r²SCAN run on TbZn2 (Imma) finished: dNN(Zn–Zn) = 2.55 Å, shortest Tb–Zn distance = 3.03 Å
r²SCAN run on Cu2ZrTeSe2 (C2/m) finished: shortest Cu–Se distance = 2.44 Å, shortest Zr–Se distance = 2.55 Å, shortest Cu–Te distance = 2.57 Å
r2SCAN+rVV10 run on CaLaAgTe3 (P2_1/m) finished: shortest Ag–Te distance = 2.83 Å, shortest Ca–Te distance = 3.12 Å, shortest La–Te distance = 3.23 Å
r²SCAN run on Mg2AuZn (Cmcm) finished: dNN(Zn–Zn) = 2.50 Å, shortest Au–Zn distance = 2.60 Å, shortest Mg–Au distance = 2.72 Å
r2SCAN+rVV10 run on (NO2)SbF6 (Cmmm) finished: shortest N–O distance = 1.11 Å, shortest Sb–F distance = 1.88 Å
r²SCAN run on La2VZnN (P4/mmm) finished: shortest V–N distance = 1.93 Å, shortest La–N distance = 2.65 Å, shortest La–Zn distance = 3.28 Å
r²SCAN run on Li2EuGeSe2S2 (C2) finished: shortest Ge–S distance = 2.22 Å, shortest Ge–Se distance = 2.36 Å, shortest Li–S distance = 2.44 Å, shortest Eu–S distance = 3.12 Å
r²SCAN run on In2Ta3S6 (R32) finished: shortest Ta–S distance = 2.47 Å, shortest In–S distance = 2.84 Å